DFT results

| Compound | Symmetry | System | Functional | Remark | Result |
|---|---|---|---|---|---|
| Na3AsS4 | P-421c | +2.4% biaxial strain in the (100) plane, other dimensions held | PBE | - | total energy per atom referenced to zero strain 3.201 meV atom⁻¹; average in-plane stress (σ_xx + σ_yy)/2 (tensile > 0) 1.104 GPa |
| corundum-type Cr2O3 | - | [11-20]–[1-100] shear strain: +3.6% | rigid-ion Morse (force field) | - | total energy per atom referenced to zero strain 4.456 meV atom⁻¹; shear stress σ_s 4.045 GPa |
| BaPbSn2O6 | Amm2 | (100)-plane biaxial strain: -3% | PET-OMat-S (machine-learned potential) | - | total energy per atom referenced to zero strain 22.91 meV atom⁻¹; average in-plane stress (σ_xx + σ_yy)/2 (tensile > 0) -9.039 GPa |
| hcp Zr | - | uniaxial strain ∥ [11-20]: +2%, transverse dimensions constant | EAM (force field) | - | total energy per atom referenced to zero strain 4.340 meV atom⁻¹; axial stress under uniaxial loading (tensile positive) 3.046 GPa |
| HfTi5N6 | P-1 | +2.4% biaxial strain in the (100) plane, other dimensions held | GFN1-xTB (tight binding) | - | total energy per atom referenced to zero strain 18.39 meV atom⁻¹; average in-plane stress (σ_xx + σ_yy)/2 (tensile > 0) 10.76 GPa |
| Hg2ClI | I4mm | +3% uniaxial strain along [110], other dimensions held | SevenNet-0+D3(BJ) (machine-learned potential) | - | total energy per atom referenced to zero strain 2.178 meV atom⁻¹; axial stress under uniaxial loading (tensile positive) 0.681 GPa |
| ordered Ta1.5Nb0.5O5 | Pm | +0.5% strain applied along the [001] axis | PBE | - | total energy per atom referenced to zero strain 0.204 meV atom⁻¹; axial stress under uniaxial loading (tensile positive) 1.149 GPa |
| wurtzite BP | P63mc | -1% biaxial strain in the (0001) plane | PET-OMat-S+D3(BJ) (machine-learned potential) | - | total energy per atom referenced to zero strain 3.354 meV atom⁻¹; average in-plane stress (σ_xx + σ_yy)/2 (tensile > 0) -4.783 GPa |
| D019 Ti3Sn | P63/mmc | +1.5% shear strain between [11-20] and [0001] | PET-OMat-S (machine-learned potential) | - | total energy per atom referenced to zero strain 0.314 meV atom⁻¹; shear stress σ_s 0.460 GPa |
| Na3PaF8 | I4/mmm | uniaxial strain ∥ [001]: +2.4%, transverse dimensions constant | SevenNet-l3i5 (machine-learned potential) | - | total energy per atom referenced to zero strain 2.114 meV atom⁻¹; axial stress under uniaxial loading (tensile positive) 1.986 GPa |
| Mg2CdZn3O6 | Pmmm | +0.8% biaxial strain in the (001) plane | PBEsol | - | total energy per atom referenced to zero strain 1.144 meV atom⁻¹; average in-plane stress (σ_xx + σ_yy)/2 (tensile > 0) 2.404 GPa |
| anatase-type ZrO2 | - | uniaxial strain ∥ [001]: +3%, transverse dimensions constant | r2SCAN | - | total energy per atom referenced to zero strain 7.966 meV atom⁻¹; axial stress under uniaxial loading (tensile positive) 6.544 GPa |
| rutile SnO2 | P42/mnm | +0.75% strain applied along the [001] axis | CHGNet 0.3.0+D3(BJ) (machine-learned potential) | - | total energy per atom referenced to zero strain 0.454 meV atom⁻¹; axial stress under uniaxial loading (tensile positive) 1.579 GPa |
| ordered Sn0.5Si0.5O2 | P2 | (010)-plane biaxial strain: +1.6% | rigid-ion Morse (force field) | - | total energy per atom referenced to zero strain 2.182 meV atom⁻¹; average in-plane stress (σ_xx + σ_yy)/2 (tensile > 0) 1.406 GPa |
| Mg3Cd4SeTe6 | Cm | (001)-plane biaxial strain: +2% | PET-OMat-S (machine-learned potential) | - | total energy per atom referenced to zero strain 3.943 meV atom⁻¹; average in-plane stress (σ_xx + σ_yy)/2 (tensile > 0) 0.921 GPa |
| ordered Zn0.5Hg0.5Se0.75Te0.25 | Pm | uniaxial strain ∥ [100]: +2.4%, transverse dimensions constant | LDA | - | total energy per atom referenced to zero strain 4.925 meV atom⁻¹; axial stress under uniaxial loading (tensile positive) 2.442 GPa |
| ordered Ba0.5Ca0.5TiO3 | P4mm | uniaxial strain ∥ [110]: +2%, transverse dimensions constant | rigid-ion Morse (force field) | doubtful: it relaxed to a cell whose proportions differ from the given one's by over 8% | total energy per atom referenced to zero strain 4.654 meV atom⁻¹; axial stress under uniaxial loading (tensile positive) 6.014 GPa |
| Ga3Al3As5Sb | P3m1 | (10-10)-plane biaxial strain: -1.5% | GFN1-xTB (tight binding) | - | total energy per atom referenced to zero strain 3.498 meV atom⁻¹; average in-plane stress (σ_xx + σ_yy)/2 (tensile > 0) -1.630 GPa |
| SiC | Imm2 | (001)-plane biaxial strain: -1.5% | PBEsol | - | total energy per atom referenced to zero strain 6.340 meV atom⁻¹; average in-plane stress (σ_xx + σ_yy)/2 (tensile > 0) -6.153 GPa |
| tetragonal PbTiO3 | - | uniaxial strain ∥ [110]: +2.4%, transverse dimensions constant | AM05 | doubtful: it relaxed to a cell whose proportions differ from the given one's by over 8% | total energy per atom referenced to zero strain 5.324 meV atom⁻¹; axial stress under uniaxial loading (tensile positive) 5.373 GPa |
| Y4Pd4AlBi | P4/m | uniaxial strain ∥ [100]: +3%, transverse dimensions constant | PBE | doubtful | total energy per atom referenced to zero strain 7.408 meV atom⁻¹ |
| Rb4SeS4 | P-43m | [110]–[001] shear strain: +1.5% | PBE | - | total energy per atom referenced to zero strain 0.128 meV atom⁻¹; shear stress σ_s 0.076 GPa |
| ordered Mg0.5Hg0.25Zn0.25O | P4mm | [110]–[001] shear strain: +3.6% | PBE | - | total energy per atom referenced to zero strain 1.841 meV atom⁻¹; shear stress σ_s 1.398 GPa |
| CdZnSnO4 | Pmma | (001)-plane biaxial strain: +1.6% | vdW-DF-cx | - | total energy per atom referenced to zero strain 3.893 meV atom⁻¹; average in-plane stress (σ_xx + σ_yy)/2 (tensile > 0) 2.834 GPa |